{"formula": "Ag12In3Sn", "sg": "Fmmm", "case": "neutral Ag-on-In antisite (site 1 of 2), 32-atom cell, from the pure elements", "xc": "r2SCAN+D3(BJ)", "remark": "doubtful: it includes the strain energy of another functional's geometry", "formation enthalpy [eV]": 0.2}
{"formula": "RbBi2", "sg": "Fd-3m", "case": "neutral Ar interstitial, 24-atom cell, Bi-rich", "xc": "GGA-PBEsol", "formation enthalpy [eV]": 2.4}
{"formula": "CdZn2Se3", "case": "neutral vacant Zn site in a sheet, 36-atom cell, from the pure elements", "xc": "HSE", "remark": "doubtful: it includes the strain energy of another functional's geometry", "formation enthalpy [eV]": 3.4}
{"formula": "trigonal CoPdAu2In", "sg": "P3m1, No. 156", "case": "neutral vacant In site, 30-atom cell, from the pure elements", "xc": "MACE-MPA-0 (machine-learned potential)", "formation enthalpy [eV]": 1.8}
{"formula": "monoclinic Mg3Pb4Se7", "sg": "C2/m, No. 12", "case": "neutral interstitial H atom, 42-atom cell, from the pure elements", "xc": "PET-OMAD-S (machine-learned potential)", "formation enthalpy [eV]": 1.2}
{"formula": "TlSe-type KInS2", "sg": "I4/mcm", "case": "neutral K interstitial, 32-atom cell, from the pure elements", "xc": "PET-OMat-S (machine-learned potential)", "formation enthalpy [eV]": 1.0}
{"formula": "trigonal Y3PtPd2In3", "sg": "P31m, No. 157", "case": "neutral vacant Pd site, 27-atom cell, from the pure elements", "xc": "r²SCAN", "formation enthalpy [eV]": 2.3}
{"formula": "monoclinic NbW4S10", "sg": "Cm, No. 8", "case": "neutral vacant S site (site 3 of 10), 30-atom cell, from the pure elements", "xc": "PET-OMAD-S (machine-learned potential)", "remark": "doubtful: it includes the strain energy of another functional's geometry", "formation enthalpy [eV]": 3.4}
{"formula": "orthorhombic ZnP2O4H4", "sg": "Pmma, No. 51", "case": "neutral vacant Zn site, 44-atom cell, from the pure elements", "xc": "HSE06+D3(BJ)", "remark": "doubtful: it includes the strain energy of another functional's geometry", "formation enthalpy [eV]": 7.8}
{"formula": "MgScPt", "sg": "Pnma", "case": "neutral Sc-on-Mg antisite, 24-atom cell, from the pure elements", "xc": "r2SCAN-L", "remark": "doubtful: it includes the strain energy of another functional's geometry", "formation enthalpy [eV]": 0.0}
{"formula": "rhombohedral Mg2Cd2S3Te", "sg": "R3m, No. 160", "case": "neutral vacant Te site, 32-atom cell, from the pure elements", "xc": "r2SCAN+D3(BJ)", "remark": "doubtful: it includes the strain energy of another functional's geometry", "formation enthalpy [eV]": 3.5}
{"formula": "tetragonal ordered AlP0.2Sb0.8", "sg": "I-4, No. 82", "case": "neutral Sb-on-P antisite, 40-atom cell, from the pure elements", "xc": "SevenNet-0 (machine-learned potential)", "formation enthalpy [eV]": 0.7}
{"formula": "AlB3P3As", "sg": "Pm", "case": "neutral B vacancy (next to 4 P), 32-atom cell, from the pure elements", "xc": "LAK", "remark": "doubtful: it includes the strain energy of another functional's geometry", "formation enthalpy [eV]": 3.1}
{"formula": "monoclinic Sb2STe2", "sg": "Cm, No. 8", "case": "neutral vacant S site (6-fold site), 30-atom cell, from the pure elements", "xc": "rev-vdW-DF2", "remark": "doubtful", "formation enthalpy [eV]": 2.0}
{"formula": "PbCl2-type europium dichloride", "case": "neutral vacant Eu site, 24-atom cell, Eu-rich", "xc": "HSE", "remark": "doubtful: it includes the strain energy of another functional's geometry", "formation enthalpy [eV]": 6.3}
{"formula": "monoclinic Pb2CdSnSe4", "sg": "P2/m, No. 10", "case": "neutral Se-on-Cd antisite, 32-atom cell, from the pure elements", "xc": "r²SCAN", "remark": "doubtful", "formation enthalpy [eV]": 2.2}